Simulation summary

K2SrCdNiS4 [Cm] by BEEF-vdW (remark: doubtful: it includes the strain energy of another functional's geometry) → formation energy per atom -1.1 eV/atom
BaMg₂ZnGa [I4mm, #107] by r2SCAN+D3(BJ)-ATM → formation energy per atom -0.3 eV/atom
Y₄PAsBiSb [P2/m, #10] by r2SCAN+SOC (remark: doubtful: it includes the strain energy of another functional's geometry) → formation energy per atom -1.5 eV/atom
Li2CaMgBr5Cl [P1] by PBEsol → formation energy per atom -1.8 eV/atom
MoPt₂Cu [P4/mmm, #123] by OFR2 → formation energy per atom -0.3 eV/atom
CdV4GaC2 [P-6m2] by r2SCAN+SOC → formation energy per atom -0.5 eV/atom
PrGaSe2 [Pm] by mBEEF (remark: doubtful: it includes the strain energy of another functional's geometry) → formation energy per atom -1.4 eV/atom
MoFe₈ [I4/mmm, #139] by PET-OMat-S (machine-learned potential) → formation energy per atom 0.0 eV/atom
Sc₂TiGeO₇ [Cm, #8] by LDA → formation energy per atom -3.3 eV/atom
RbNaTl₂Si₂ [P4mm, #99] by PBEsol → formation energy per atom 0.2 eV/atom
Cu₂HgSiSe₂S₂ [Fmm2, #42] by MS2 (remark: doubtful: it includes the strain energy of another functional's geometry) → formation energy per atom -0.3 eV/atom
SrReGe [P4/nmm, #129] by HSE06 (remark: doubtful: it includes the strain energy of another functional's geometry) → formation energy per atom -0.1 eV/atom
BaZnSiGe2 [I4mm] by PET-OMat-S (machine-learned potential) → formation energy per atom -0.3 eV/atom
Sr2AuIn3 [Cm] by PET-OMat-S (machine-learned potential) → formation energy per atom -0.6 eV/atom
Pt₂ZnCu₅ [I4/mmm, #139] by PBEsol → formation energy per atom -0.2 eV/atom
Fr₂MoAgBr₆ [Fm3̄m, #225] by r²SCAN → formation energy per atom -1.4 eV/atom
In₄GaAsSb₄ [Imm2, #44] by LDA → formation energy per atom -0.1 eV/atom
Sn₂AlTaO₆ [R3̄, #148] by r²SCAN → formation energy per atom -2.3 eV/atom
ordered Si₀.₅Ge₀.₁Sn₀.₄ [I4̄m2, #119] by r²SCAN → formation energy per atom 0.1 eV/atom
LaY2Fe3Si6 [C2/m] by r²SCAN → formation energy per atom -0.5 eV/atom
InB₃As₂SbP [Pm, #6] by WC (remark: doubtful: it includes the strain energy of another functional's geometry) → formation energy per atom 0.3 eV/atom
ZrSnPtS₆ [P3m1, #156] by rVV10 → formation energy per atom -0.9 eV/atom
Mg₂ZnCd₃Se₃Te₃ [Cm, #8] by rMS-RPBEl → formation energy per atom -0.7 eV/atom
Y₂Ru₃Cu [R3̄m, #166] by r²SCAN → formation energy per atom -0.3 eV/atom
ordered Cd₀.₂₅Zn₀.₇₅Se [Pmm2, #25] by LDA → formation energy per atom -0.6 eV/atom
CsAuClF2 [C2/m] by PET-MAD-S 1.6 (machine-learned potential) → formation energy per atom -1.7 eV/atom
Al₂GaAs₃ [R3, #146] by r²SCAN → formation energy per atom -0.6 eV/atom
Sc₅Ru [C2/m, #12] by PBEsol → formation energy per atom -0.2 eV/atom
TaNbIr₄Al₆ [I4/mmm, #139] by PET-OMat-S (machine-learned potential) → formation energy per atom -0.7 eV/atom
Sr₂SnF₈ [C2/m, #12] by MS2 (remark: doubtful: it includes the strain energy of another functional's geometry) → formation energy per atom -3.3 eV/atom
PtZn₃ [P4/mmm, #123] by TPSS → formation energy per atom -0.3 eV/atom
TiSi₅C₆ [P3m1, #156] by r²SCAN → formation energy per atom -0.3 eV/atom